DFT results

crystal & symmetry & method & bulk modulus [GPa] & experiment \\
\hline
NaCl-type LaS & - & PBE & 81 & bulk modulus 89 GPa \\
hexagonal Hf1 Mn1 Si1 & P63/mmc, No. 194 & MACE-MPA-0 (machine-learned potential) & 129 & - \\
trigonal Bi2 Mg2 Sr1 & P-3m1, No. 164 & SevenNet-l3i5 (machine-learned potential) & 32 & - \\
rhombohedral ordered GaP0.6As0.4 & R3m, No. 160 & PET-OMat-S (machine-learned potential) & 68 & - \\
orthorhombic Ag2 Nb1 O6 Ta1 & Amm2, No. 38 & revPBE & 55 & - \\
orthorhombic Ge1 Hf1 O4 & P21212, No. 18 & MACE-MPA-0+D3(BJ) (machine-learned potential) & 189 & Ge1 Hf1 O4 (I41/a): bulk modulus 242 GPa \\
trigonal Li1 Mg2 & P-3m1, No. 164 & MEAM (force field) & 27 & - \\
tetragonal Co1 Ni1 Ru1 Si6 & I4mm, No. 107 & SevenNet-0 (machine-learned potential) & 155 & - \\